wurtzite AlN (space group P63mc), Ir on Al's site, charge -1, spin 3/2, about C3v symmetry, nucleus: N with 4 Al at 1.89 to 1.90 Å, 3.23 Å from the atom with the most spin; PBEsol on HSE06 geometries; isotropic ¹⁴N hyperfine coupling a: 2.36 MHz; axial ¹⁴N hyperfine coupling b (A∥ = a + 2b): 0.39 MHz; quadrupole coupling eQVzz/h of ¹⁴N: -0.05 MHz; net spin on the atom (in its Voronoi cell): 0.026 electrons
hexagonal GaN, Fᵢ-B_Ga pair, charge 0, spin 1/2, about Cs symmetry, nucleus: N with 3 Ga at 1.90 to 1.92 Å and 1 F at 2.00 Å, with the most spin; HSE06; isotropic ¹⁴N hyperfine coupling a: 35.6 MHz; axial ¹⁴N hyperfine coupling b (A∥ = a + 2b): 40.9 MHz; quadrupole coupling eQVzz/h of ¹⁴N: 3.99 MHz; field-gradient asymmetry η: 0.08; net spin on the atom (in its Voronoi cell): 0.828 electrons; net s spin on the atom (in its PAW sphere): 0.023 electrons
β-Si₃N₄, Hf_Si-C_Si pair, charge -3, spin 1/2, about C1 symmetry, nucleus: N with 1 C at 1.38 Å, 1 Si at 1.70 Å and 1 Hf at 2.03 Å, 1.38 Å from the atom with the most spin; r²SCAN on HSE06 geometries (remark: in a test radical the isotropic part was over 25% off the all-electron value); isotropic ¹⁴N hyperfine coupling a: 1.50 MHz; axial ¹⁴N hyperfine coupling b (A∥ = a + 2b): 4.41 MHz
sinoite (Si₂N₂O), P_Si-B_Si pair, charge -1, spin 1/2, about C1 symmetry, nucleus: N with 3 Si at 1.71 to 1.75 Å, 3.03 Å from the atom with the most spin; PBEsol on HSE06 geometries (remark: this charge is never the stable one); isotropic ¹⁴N hyperfine coupling a: 17.8 MHz; axial ¹⁴N hyperfine coupling b (A∥ = a + 2b): 1.41 MHz; quadrupole coupling eQVzz/h of ¹⁴N: -2.20 MHz; net spin on the atom (in its Voronoi cell): 0.050 electrons